DFT results

[B2GP-PLYP-D3(BJ)//ωB97X-D3(BJ)] gaseous HfCp2Cl2, name: dichlorobis(cyclopentadienyl)hafnium (remark: not checked against measurements): IE_v = 8.55 eV, adiabatic ionization energy = 8.32 eV, EA_v = 0.05 eV, adiabatic EA = 0.52 eV, first VDE of the corresponding monoanion = 0.84 eV
[r2SCAN molecular dynamics] (0001) graphite surface, one impact of a neutral 5 eV Ar atom, incidence angle 45° from the surface normal, impact parameters 1.47 and 0.92 Å to two top-layer C atoms, slab at 0 K (remark: not checked against measurements; one trajectory, not a mean): number of broken bonds remaining in the slab = 0.00
[transition-state theory on r2SCAN+rVV10] a-Al2O3, reaction Al-O + H2S → Al-SH + H-O of one molecule with one Al-O bond, one bond chosen as representative, 1.75 Å long, coordination 4 O at the attacked Al and 3 Al at the leaving O, angles to the bond at that O 123° and 132° (remark: not checked against measurements; a learned potential made the glass; other bonds change too; includes the molecule's move from another atom, where it may react more easily; the attacked bond doesn't fully break; no tunnelling or back reaction): base-10 logarithm of the ZPE-inclusive rate prefactor in s⁻¹ at 25 °C = 13.0, base-10 logarithm of the ZPE-inclusive rate prefactor in s⁻¹ at 400 °C = 13.1, base-10 logarithm of the ZPE-inclusive rate prefactor in s⁻¹ at 900 °C = 13.2
[RPBE + transition-state theory with r2SCAN vibrations] Al3Ta [I4/mmm], 0.2 at.% excess Al, D022 structure (remark: the same calculation in r2SCAN missed its lab check on diffusion in compounds; a lower path may exist): Ea(Df.u., ∥ c, 300 °C) for net transport of whole formula units, non-tracer = 4.97 eV, log10 Dc of whole formula units (Dc in cm²/s, net transport along c, not tracer) at 100 °C = -66.6, log10 Dc of whole formula units (Dc in cm²/s, net transport along c, not tracer) at 300 °C = -43.2, log10 Dc of whole formula units (Dc in cm²/s, net transport along c, not tracer) at 400 °C = -36.7
[PBEsol with spin–orbit coupling + Landauer transport] C at the Σ5 (310)[001] symmetric tilt grain boundary in fcc Ir, at interstitial sites, 4.28 atoms nm⁻² of solute (remark: the same calculation in r2SCAN missed its lab check on pure metals' clean boundaries; the functionals differ widely on the added resistance; may not be converged): segregation-induced change in GB specific resistance = 0.022 fΩ m², areal resistance = 0.848 fΩ m², mean probability of electron backscattering at the interface = 62.3 %, conductance per area from the Landauer formula = 0.7346 ×10¹⁵ S/m²
[rev-vdW-DF2//r2SCAN+rVV10] H-covered Mo(110) at a coverage of 3.6 H atoms/nm², starting from the clean surface, surface area of 0.84 nm² per cell (remark: r2SCAN+rVV10 missed its lab check on level shifts): electron work function = 4.79 eV, Φ(modified) − Φ(unmodified) = 0.02 eV
[harmonic transition-state theory on optB88-vdW//rev-vdW-DF2] the reaction Pt(MeCp)* + H* → Pt* + MeCpH* on Si-terminated PtSi(011) (axes b < a < c), MeCpH: 1-methylcyclopentadiene (remark: the same calculation in rev-vdW-DF2 missed its lab check on barriers; the saddle is only one stage's, and another may be higher; DFT didn't follow the whole path; the saddle is mainly another motion than the bond's breaking): log10 k_fwd (s⁻¹ per site, unit coverages) at 200 °C = -6.7, log10 k_fwd (s⁻¹ per site, unit coverages) at 300 °C = -3.6, log10 k_fwd (s⁻¹ per site, unit coverages) at 400 °C = -1.4, log10 kb (s⁻¹ per site, unit coverages) at 300 °C = -0.6
[vdW-DF2] Hf(NEt2)4 adsorbed on W(110), with half a layer of O in threefold hollows (2×1), non-dissociative adsorption, θ = 0.59 nm⁻² (remark: not checked against measurements): electronic adsorption energy ΔE_ads, exothermic negative = -1.31 eV
[HSE06 on r2SCAN geometries] amorphous In-Ga-O with In:Ga = 1:1, In atom (bonded to 5 O; 3.05 Å from the defect) at an O vacancy (charge 0; the missing O was bonded to 3 Ga; nearest metals Ga at 1.5 Å, Ga at 1.7 Å, Ga at 2.5 Å, In at 3.0 Å and Ga at 3.3 Å) (remark: such values missed their lab check, which had only other elements; a learned potential made the glass): quadrupole coupling constant C_Q of ¹¹⁵In = 280 MHz
[HISS] InGaZnO4 [P2/m], S-on-O substitution, ordered-cation cell, O site, neighbours 2 Ga + 2 Zn, d_avg = 2.03 Å, M = 1 μB (q = +1), M = 0 μB (q = 0), metastable at q = 0 (remark: one charge is never the lowest (negative U); such barriers missed their lab check, and real ones can be far lower): Eb,n (classical, CC diagram, q = +1 before capture) = 0.83 eV, Eb (Marcus), electron capture, q = +1 = 1.09 eV, classical barrier for hole capture at charge state 0 (configuration-coordinate diagram) = 0.09 eV, Marcus barrier height for hole trapping at the defect with charge 0 = 0.04 eV
[DFT (r2SCAN)] CoSi2 [Fm-3m], fluorite-type structure, under a constant hydrostatic pressure of 8 GPa, in tension along [100], other stresses relaxed, stress and strain counted from the hydrostatic state (remark: run without spin, though a magnetic state lies lower at the highest stress; past the first instability in r2SCAN): lateral strain in the [010] direction at 60% elongation = -10.9 %, lateral strain in the [010] direction at 62.5% elongation = -11.1 %, lateral strain in the [010] direction at 65% elongation = -11.2 %, lateral strain in the [010] direction at 67.5% elongation = -11.4 %, lateral strain in the [010] direction at 70% elongation = -11.4 %
[HSE06-D3//r2SCAN+rVV10] AlMe3 adsorbed on GaN(0001), with NH2 on three in four of the top Ga atoms and NH3 on the rest, non-dissociative adsorption, θ = 0.95 nm⁻² (remark: not checked against measurements; the slab has an unscreened polarization field; counts from the monomer, though the vapour can be largely dimers): electronic adsorption energy ΔE_ads, exothermic negative = -1.17 eV
[hybrid DFT (HSE06)] V_N near the Al2O3/GaN(0001) interface, depth 4.1 Å in GaN, interface 1 = Ga-polar (0001) GaN meeting Al2O3, 4 Ga nearest neighbours (remark: one site in one model; a metastable level; this method missed its lab check): ε(+3/+2) − E_VBM, GaN = 0.52 eV, EC − Et (+3/+2, GaN) = 2.69 eV, (+3/+2) charge transition level above the a-Al2O3 VBM = 0.91 eV, separation between the amorphous Al2O3 conduction-band edge and the +3/+2 trap level, EC − Et = 4.53 eV, ε(+2/+1) − E_VBM, GaN = 0.45 eV, EC − Et (+2/+1, GaN) = 2.76 eV
[r2SCAN+rVV10] pristine TiN(100), reaction MoO2Cl2 → MoO2Cl* + Cl* at a full inhibitor layer of hexanethiol (bound by HexSH → C6H13S* + ½ H2; 5.6 per nm²), A = 1.78 nm² per cell (remark: not checked against measurements; from a constrained structure, not a true saddle; the inhibitors move aside, over an unknown barrier; the top may be a constrained point on the way into the layer): TS energy relative to separated reactants = 1.73 eV, ΔETS = ETS(with inhibitor) − ETS(without inhibitor), best site on each surface = 5.68 eV
[ωB97X-D3(BJ)] gaseous MoOFCl, name: chlorofluorooxomolybdenum: Hirshfeld charge on Mo = 0.82 e, Hirshfeld charge on O = -0.31 e, Hirshfeld charge on F = -0.28 e, Hirshfeld charge on Cl = -0.23 e, Hirshfeld ρs(Mo) = 1.87, Hirshfeld ρs(O) = -0.05
[LDA on rescaled PBEsol geometries] RuAl [Pm-3m], (2 2 -1) surface plane, unreconstructed vicinal with (110) terraces, next-to-lowest-energy edge termination in PBEsol with chemical potentials halfway between their limits, least coordinated site 7-coordinate Ru, 0.5 Al missing per repeat compared with bulk and terraces (remark: not checked against measurements): surface energy per unit area (chemical potentials midway between the pure elements' limits) = 3.53 J m⁻²